Simulation summary

the gas-phase protolysis Ta((CH3)3CN)(N(CH3)2)3 + N2H4 → Ta((CH3)3CN)(N(CH3)2)2(NH2NH) + HN(CH3)2 by ωB97M-V//ωB97X-D3(BJ) (remark: this method missed its lab check on transition metals' reaction enthalpies) -> enthalpy of reaction at 298 K -25.2 kJ/mol, molar Gibbs energy change on reaction at 100 °C and a pressure of 1 bar -28.7 kJ/mol, molar Gibbs energy change on reaction at 200 °C and a pressure of 1 bar -30.0 kJ/mol, molar Gibbs energy change on reaction at 300 °C and a pressure of 1 bar -31.5 kJ/mol, molar Gibbs energy change on reaction at 400 °C and a pressure of 1 bar -33.0 kJ/mol
vapor-phase conversion of NbF₅ and SiCl(CH₃)₃ into NbClF₄ and SiF(CH₃)₃ by exchange of ligands by CCSD(T)//ωB97X-D3(BJ) (remark: not checked against measurements) -> enthalpy of reaction at 298 K -14.9 kJ/mol
the gas-phase silylation ZrF4 + SiH2Cl2 → Zr(SiHCl2)F3 + HF by r2SCAN-D4//ωB97X-D3(BJ) (remark: not checked against measurements; an atom bridges the metal and another atom in the product) -> enthalpy of reaction at 298 K 221.4 kJ/mol
gas-phase conversion of PtF₆ to Pt(CH₃S)F₅ via protonolysis by CH₃SH with release of HF by PBE0-D3(BJ)//ωB97X-D3(BJ) (remark: the same calculation in ωB97M-V missed its lab check on transition metals' reaction enthalpies; a species has a lower, rearranged form; strong spin-orbit coupling is left out; a species is a high-lying triplet, not what would really form) -> enthalpy of reaction at 298 K -261.8 kJ/mol
vapor-phase conversion of NbF₅ and GeH₄ into NbHF₄ and GeH₃F by exchange of ligands by PW6B95-D3(BJ)//ωB97X-D3(BJ) (remark: not checked against measurements) -> enthalpy of reaction at 298 K 104.7 kJ/mol
vapor-phase conversion of Al(CH₃)₂Cl and BBr₃ into Al(CH₃)BrCl and BBr₂CH₃ by exchange of ligands by ωB97M-V//ωB97X-D3(BJ) (remark: not checked against measurements) -> enthalpy of reaction at 298 K -107.0 kJ/mol, molar Gibbs energy change on reaction at 100 °C and a pressure of 1 bar -110.7 kJ/mol, molar Gibbs energy change on reaction at 200 °C and a pressure of 1 bar -111.6 kJ/mol, molar Gibbs energy change on reaction at 300 °C and a pressure of 1 bar -112.4 kJ/mol, molar Gibbs energy change on reaction at 400 °C and a pressure of 1 bar -113.1 kJ/mol
vapor-phase conversion of TaHI₄ and BH₃ into TaH₂I₃ and BH₂I by exchange of ligands by ωB97M-V//ωB97X-D3(BJ) (remark: not checked against measurements) -> enthalpy of reaction at 298 K 55.2 kJ/mol, molar Gibbs energy change on reaction at 100 °C and a pressure of 1 bar 45.6 kJ/mol, molar Gibbs energy change on reaction at 200 °C and a pressure of 1 bar 42.4 kJ/mol, molar Gibbs energy change on reaction at 300 °C and a pressure of 1 bar 39.1 kJ/mol, molar Gibbs energy change on reaction at 400 °C and a pressure of 1 bar 35.7 kJ/mol
the gas-phase protolysis Sn(CH3)3I + HI → Sn(CH3)2I2 + CH4 by PBE0-D3(BJ)//ωB97X-D3(BJ) -> enthalpy of reaction at 298 K -132.7 kJ/mol
gas-phase conversion of SiH₂I₂ to SiHI₂OOH via protonolysis by H₂O₂ with release of H₂ by PBE0-D3(BJ)//ωB97X-D3(BJ) -> enthalpy of reaction at 298 K -70.5 kJ/mol
the gas-phase silylation SiH3N(CH3)2 + Si2Cl6 → SiH3SiCl3 + SiCl3N(CH3)2 by PBE0-D3(BJ)//ωB97X-D3(BJ) (remark: not checked against measurements) -> enthalpy of reaction at 298 K -35.4 kJ/mol
vapor-phase oxidative addition (OA) step W(CO)₅ + HF → WHF(CO)₅ by r2SCAN-D4//ωB97X-D3(BJ) (remark: the same calculation in ωB97M-V missed its lab check on transition metals' reaction enthalpies; the path may end in a higher isomer of the product) -> enthalpy of reaction at 298 K -58.0 kJ/mol
gas-phase conversion of Al(C₂H₅)(OH)₂ to Al(OH)₃ via protonolysis by H₂O with release of C₂H₆ by PBE0-D3(BJ)//ωB97X-D3(BJ) -> enthalpy of reaction at 298 K -133.5 kJ/mol
vapor-phase conversion of ZrCl₄ and BBr₃ into ZrBrCl₃ and BBr₂Cl by exchange of ligands by ωB97M-V//ωB97X-D3(BJ) (remark: not checked against measurements) -> enthalpy of reaction at 298 K -10.3 kJ/mol, molar Gibbs energy change on reaction at 100 °C and a pressure of 1 bar -17.0 kJ/mol, molar Gibbs energy change on reaction at 200 °C and a pressure of 1 bar -18.7 kJ/mol, molar Gibbs energy change on reaction at 300 °C and a pressure of 1 bar -20.3 kJ/mol, molar Gibbs energy change on reaction at 400 °C and a pressure of 1 bar -21.9 kJ/mol
gas-phase protolysis MoHCp(CO)3 + CH3OH → Mo(CH3O)Cp(CO)3 + H2 by PBE0-D3(BJ)//ωB97X-D3(BJ) (remark: the same calculation in ωB97M-V missed its lab check on transition metals' reaction enthalpies) -> enthalpy of reaction at 298 K 74.1 kJ/mol
vapor-phase conversion of ScH₂Cl and AlH₃ into ScH₃ and AlH₂Cl by exchange of ligands by CCSD(T)//ωB97X-D3(BJ) (remark: not checked against measurements) -> enthalpy of reaction at 298 K 71.9 kJ/mol
vapor-phase conversion of ZrHF₃ and SiH₄ into ZrH₂F₂ and SiH₃F by exchange of ligands by ωB97M-V//ωB97X-D3(BJ) (remark: not checked against measurements) -> enthalpy of reaction at 298 K 106.7 kJ/mol, molar Gibbs energy change on reaction at 100 °C and a pressure of 1 bar 101.2 kJ/mol, molar Gibbs energy change on reaction at 200 °C and a pressure of 1 bar 99.7 kJ/mol, molar Gibbs energy change on reaction at 300 °C and a pressure of 1 bar 98.2 kJ/mol, molar Gibbs energy change on reaction at 400 °C and a pressure of 1 bar 96.7 kJ/mol
gas-phase conversion of SiCl(CH₃)₃ to SiClI(CH₃)₂ via protonolysis by HI with release of CH₄ by PBE0-D3(BJ)//ωB97X-D3(BJ) -> enthalpy of reaction at 298 K -84.3 kJ/mol
gas-phase reaction Sc(N(CH₃)₂)3 + O → Sc(CH₃NCH₂)(N(CH₃)₂)2 + OH by ωB97M-V//ωB97X-D3(BJ) (remark: this method missed its lab check on transition metals' reaction enthalpies) -> enthalpy of reaction at 298 K -90.3 kJ/mol, molar Gibbs energy change on reaction at 100 °C and a pressure of 1 bar -104.0 kJ/mol, molar Gibbs energy change on reaction at 200 °C and a pressure of 1 bar -107.8 kJ/mol, molar Gibbs energy change on reaction at 300 °C and a pressure of 1 bar -111.7 kJ/mol, molar Gibbs energy change on reaction at 400 °C and a pressure of 1 bar -115.7 kJ/mol
gas-phase conversion of Ta(OH)₂I₃ to Ta(OH)₃I₂ via protonolysis by H₂O with release of HI by r2SCAN-D4//ωB97X-D3(BJ) (remark: the same calculation in ωB97M-V missed its lab check on transition metals' reaction enthalpies) -> enthalpy of reaction at 298 K -13.5 kJ/mol
the gas-phase protolysis TiH2I2 + H2 → TiH3I + HI by ωB97M-V//ωB97X-D3(BJ) (remark: this method missed its lab check on transition metals' reaction enthalpies) -> enthalpy of reaction at 298 K 172.7 kJ/mol, molar Gibbs energy change on reaction at 100 °C and a pressure of 1 bar 164.2 kJ/mol, molar Gibbs energy change on reaction at 200 °C and a pressure of 1 bar 161.8 kJ/mol, molar Gibbs energy change on reaction at 300 °C and a pressure of 1 bar 159.5 kJ/mol, molar Gibbs energy change on reaction at 400 °C and a pressure of 1 bar 157.2 kJ/mol
gas-phase ligand exchange TiH2CpCl + SiH4 → TiH3Cp + SiH3Cl by PW6B95-D3(BJ)//ωB97X-D3(BJ) (remark: not checked against measurements) -> enthalpy of reaction at 298 K 132.6 kJ/mol
the gas-phase protolysis Rh(C2H4)2(acac) + HBr → Rh(C2H4)2Br + Hacac, Hacac: acetylacetone (enol), acac: acetylacetonate by r2SCAN-D4//ωB97X-D3(BJ) (remark: the same calculation in ωB97M-V missed its lab check on transition metals' reaction enthalpies) -> enthalpy of reaction at 298 K 42.5 kJ/mol
gas-phase protolysis ScCp2Cl + CH3CH2OH → Sc(CH3CH2O)Cp2 + HCl by PW6B95-D3(BJ)//ωB97X-D3(BJ) (remark: the same calculation in ωB97M-V missed its lab check on transition metals' reaction enthalpies) -> enthalpy of reaction at 298 K 52.3 kJ/mol
gas-phase abstraction reaction between Rh(Me-amd)(CO)₂ and NH₂ producing Rh(CH₃NC(CH₂)NCH₃)(CO)₂ plus NH₃, Me-amd: N,N'-dimethylacetamidinate by r2SCAN-D4//ωB97X-D3(BJ) (remark: the same calculation in ωB97M-V missed its lab check on transition metals' reaction enthalpies) -> enthalpy of reaction at 298 K -52.4 kJ/mol
vapor-phase conversion of MoH(O)₂I and SiH₄ into MoH₂(O)₂ and SiH₃I by exchange of ligands by ωB97M-V//ωB97X-D3(BJ) (remark: not checked against measurements) -> enthalpy of reaction at 298 K 67.0 kJ/mol, molar Gibbs energy change on reaction at 100 °C and a pressure of 1 bar 64.4 kJ/mol, molar Gibbs energy change on reaction at 200 °C and a pressure of 1 bar 63.6 kJ/mol, molar Gibbs energy change on reaction at 300 °C and a pressure of 1 bar 62.9 kJ/mol, molar Gibbs energy change on reaction at 400 °C and a pressure of 1 bar 62.1 kJ/mol
gas-phase conversion of SiCl(NH₂)₃ to Si(NH₂)₄ via protonolysis by NH₃ with release of HCl by r2SCAN-D4//ωB97X-D3(BJ) -> enthalpy of reaction at 298 K 43.3 kJ/mol
vapor-phase conversion of RuOF₄ and BCl₃ into RuOClF₃ and BCl₂F by exchange of ligands by PW6B95-D3(BJ)//ωB97X-D3(BJ) (remark: not checked against measurements) -> enthalpy of reaction at 298 K -104.2 kJ/mol
vapor-phase conversion of RhH₂Cl and BH₃ into RhH₃ and BH₂Cl by exchange of ligands by PW6B95-D3(BJ)//ωB97X-D3(BJ) (remark: not checked against measurements) -> enthalpy of reaction at 298 K -62.2 kJ/mol
the gas-phase ligand exchange Hf(N(CH3)2)4 + Si2H6 → HfH(N(CH3)2)3 + CH3N(CH3)SiH2SiH3 by r2SCAN-D4//ωB97X-D3(BJ) (remark: not checked against measurements) -> enthalpy of reaction at 298 K 57.0 kJ/mol
gas-phase protolysis Co(acac)2 + HN(CH3)2 → Co(N(CH3)2)(acac) + Hacac, Hacac: acetylacetone (enol), acac: acetylacetonate by r2SCAN-D4//ωB97X-D3(BJ) (remark: the same calculation in ωB97M-V missed its lab check on transition metals' reaction enthalpies) -> enthalpy of reaction at 298 K 137.4 kJ/mol
gas-phase conversion of ScHBr₂ to ScH₂Br via protonolysis by H₂ with release of HBr by ωB97M-V//ωB97X-D3(BJ) (remark: this method missed its lab check on transition metals' reaction enthalpies) -> enthalpy of reaction at 298 K 210.4 kJ/mol, molar Gibbs energy change on reaction at 100 °C and a pressure of 1 bar 201.2 kJ/mol, molar Gibbs energy change on reaction at 200 °C and a pressure of 1 bar 198.6 kJ/mol, molar Gibbs energy change on reaction at 300 °C and a pressure of 1 bar 196.0 kJ/mol, molar Gibbs energy change on reaction at 400 °C and a pressure of 1 bar 193.5 kJ/mol
gas-phase ligand-exchange reaction IrH(CO)₄ + SiH₃N(CH₃)₂ → Ir(N(CH₃)₂)(CO)₄ + SiH₄ by PBE0-D3(BJ)//ωB97X-D3(BJ) (remark: not checked against measurements) -> enthalpy of reaction at 298 K 146.5 kJ/mol